Simulation summary

rigid-ion Morse (force field) gives ordered Ba0.25Sr0.75ZrO3 (space group Im-3m, no. 229) (remark: doubtful: the cell and its end members may not have kept one structure) an energy relative to the composition-weighted average of BaZrO3 and SrZrO3 in their Pm-3m forms of 0.015 meV/atom.